Computed values

tetragonal ordered SrHf<sub>0.5</sub>Ti<sub>0.5</sub>O<sub>3</sub> [I4/m, #87], neutral strontium vacancy (V<sub>Sr</sub>), 40-atom cell by r2SCAN (remark: doubtful) => net spin magnetic moment per cell 2 μB
tetragonal ordered PbHf<sub>0.5</sub>Ti<sub>0.5</sub>O<sub>3</sub> [I4mm, #107], bismuth incorporated on the lead sublattice (Bi<sub>Pb</sub>), 12.5% Bi by LDA+U => net spin magnetic moment per cell 0.926 μB, maximum local spin moment 0.390 μB
corundum-type In<sub>2</sub>O<sub>3</sub>, nitrogen incorporated on the oxygen sublattice (N<sub>O</sub>), 8.33% N by r²SCAN+D4 => net spin magnetic moment per cell 1 μB, maximum local spin moment 0.569 μB
SnC [P63mc], neutral Sn vacancy (site 2 of 2), 32-atom cell by PBE+D3(BJ) (remark: doubtful: the cell isn't fully relaxed) => net spin magnetic moment per cell 0.046 μB, maximum local spin moment 0.009 μB
monoclinic BaPS<sub>3</sub> [P2<sub>1</sub>/c, #14], germanium incorporated on the phosphorus sublattice (Ge<sub>P</sub>), 25% Ge by PBEsol (remark: doubtful: the moment doesn't fit the electron count, so bands are partly filled on this k-mesh) => net spin magnetic moment per cell 0.561 μB, maximum local spin moment 0.037 μB
rhombohedral Zr<sub>3</sub>Si<sub>3</sub>N<sub>8</sub> [R3, #146], neutral nitrogen vacancy (V<sub>N</sub>) (next to 2 Si), 28-atom cell by PBEsol => net spin magnetic moment per cell 0.999 μB, maximum local spin moment 0.093 μB
GaAlP2 [R3m], neutral P vacancy (next to 1 Al and 3 Ga), 32-atom cell by r2SCAN (remark: doubtful: the moment doesn't fit the electron count, so bands are partly filled on this k-mesh) => net spin magnetic moment per cell 0.557 μB, maximum local spin moment 0.055 μB
trigonal ordered W<sub>0.5</sub>Mo<sub>0.5</sub>S<sub>2</sub> [P-3m1, #164], iron incorporated on the molybdenum sublattice (Fe<sub>Mo</sub>), 1 in 8 by LDA => net spin magnetic moment per cell 1.996 μB, maximum local spin moment 1.636 μB
orthorhombic ordered Hf<sub>0.75</sub>Zr<sub>0.25</sub>O<sub>2</sub> [Amm2, #38], fluorine incorporated on the oxygen sublattice (F<sub>O</sub>) (site 2 of 6), 1 in 16 by PBEsol => net spin magnetic moment per cell 0.999 μB, maximum local spin moment 0.282 μB
AlBN2 [Cm], Zn substituting for B (site 3 of 3), 16.7% Zn by LDA (remark: doubtful) => net spin magnetic moment per cell 0.308 μB, maximum local spin moment 0.059 μB
rhombohedral TiMg<sub>2</sub>SiO<sub>6</sub> [R3, #146], bismuth incorporated on the silicon sublattice (Bi<sub>Si</sub>), 1 in 4 by vdW-DF-C09 => net spin magnetic moment per cell 0.996 μB, maximum local spin moment 0.166 μB
cubic ordered Ba<sub>0.25</sub>Sr<sub>0.75</sub>F<sub>2</sub> [Pm-3m, #221], cesium incorporated on the strontium sublattice (Cs<sub>Sr</sub>), 1 in 6 by PBE => net spin magnetic moment per cell 1 μB, maximum local spin moment 0.076 μB
monoclinic YLuLa<sub>2</sub>O<sub>6</sub> [Pm, #6], neutral lanthanum vacancy (V<sub>La</sub>) (site 1 of 2), 30-atom cell by PBEsol => net spin magnetic moment per cell 3 μB, maximum local spin moment 0.450 μB
rhombohedral MnSe [R-3m, #166], neutral selenium vacancy (V<sub>Se</sub>), 28-atom cell by r²SCAN+rVV10 => net spin magnetic moment per cell 0.000 μB, maximum local spin moment 4.372 μB
cubic perovskite TiSrO<sub>3</sub>, neutral strontium antisite on the titanium site (Sr<sub>Ti</sub>), 35-atom cell by PBE (remark: doubtful) => net spin magnetic moment per cell 1.997 μB
triclinic SiO<sub>2</sub> [P1, #1], neutral interstitial hydrogen (H<sub>i</sub>), 24-atom cell by r2SCAN => net spin magnetic moment per cell 1 μB, maximum local spin moment 0.380 μB